First-principles data

crystal, symmetry, theory, surface energy per unit area [J m⁻²]
Al2Pd5Si (201), Pbam, DFT (LDA), 1.61